Calculated properties

At the PBEsol level, the band of the Si-O stretch of OH bonded to Si (mixed with the bend of OH bonded to Si; motion of the slab's own bonds; the higher in wavenumber of 2 such; one mode per cell) at the reacting site before the step O-SiHCl2* + H2O → O-SiHCl(OH)* + HCl (earlier: SiHCl3 binds at O-H and loses Cl as HCl) on amorphous SiO2 with a surface OH density of 4.1 nm⁻² (in-plane cell area of 1.5 nm²) (remark: such values missed their lab check in r2SCAN+rVV10; one small patch, and a learned potential made the glass) shows a harmonic frequency of 1062 cm⁻¹.